MgCdSe₂ [P3m1] was studied in r2SCAN and r2SCAN+rVV10, where its clamped-ion dielectric permittivity ε(∞) equals 5.16, its ionic contribution to the dielectric constant equals 2.80, its n equals 2.27, its double refraction equals 0.003, its below-bandgap Fresnel reflectance equals 0.151 and its electronic polarizability volume equals 15.1 Å³ per formula unit.
Within HSE06, Ba2BiScO5 [Cmc21] is found to have a clamped-ion dielectric permittivity ε(∞) of 4.42, a n of 2.10, a double refraction of 0.183, a below-bandgap Fresnel reflectance of 0.126 and an electronic polarizability volume of 19.4 Å³ per formula unit.
TlMnCl₃ [Pnma] was studied in r2SCAN+U and HSE06, where its clamped-ion dielectric permittivity ε(∞) equals 3.70, its ionic contribution to the dielectric constant equals 14.7, its n equals 1.92, its double refraction equals 0.010, its below-bandgap Fresnel reflectance equals 0.100 and its electronic polarizability volume equals 14.3 Å³ per formula unit. As measured, TlMnCl3 (G0, cubic perovskite, Pm-3m) has a refractive index of 1.9527 (at 546.1 nm, 337 K).
Within r2SCAN, Yb₄Mg₃H₁₄ [P6̄2m] (remark: has imaginary modes) is found to have a clamped-ion dielectric permittivity ε(∞) of 8.76, a n of 2.96, a double refraction of 0.042, a below-bandgap Fresnel reflectance of 0.245, an electronic polarizability volume of 37.4 Å³ per formula unit and a maximum polar-mode LO frequency ω_LO of 1576 cm⁻¹.
BiCr(PO₄)₂ [P3̄m1] was studied in r2SCAN+U and HSE06 (remark: has imaginary modes), where its clamped-ion dielectric permittivity ε(∞) equals 3.66, its n equals 1.91, its double refraction equals 0.004, its below-bandgap Fresnel reflectance equals 0.098, its electronic polarizability volume equals 16.6 Å³ per formula unit and its maximum polar-mode LO frequency ω_LO equals 1170 cm⁻¹.
La₄PtO₇ [C2/m] was studied in r2SCAN (remark: has imaginary modes), where its clamped-ion dielectric permittivity ε(∞) equals 5.08, its n equals 2.25, its double refraction equals 0.199, its below-bandgap Fresnel reflectance equals 0.148, its electronic polarizability volume equals 25.7 Å³ per formula unit and its maximum polar-mode LO frequency ω_LO equals 673 cm⁻¹.
Ca₃Al₂N₄ [P2₁/c] was studied in r2SCAN, where its clamped-ion dielectric permittivity ε(∞) equals 5.11, its ionic contribution to the dielectric constant equals 10.3, its n equals 2.26, its double refraction equals 0.053, its below-bandgap Fresnel reflectance equals 0.149 and its electronic polarizability volume equals 16.8 Å³ per formula unit.
LaCoO3 [R-3c] was studied in HSE06, where its clamped-ion dielectric permittivity ε(∞) equals 6.21, its n equals 2.49, its double refraction equals 0.042, its below-bandgap Fresnel reflectance equals 0.183 and its electronic polarizability volume equals 8.45 Å³ per formula unit.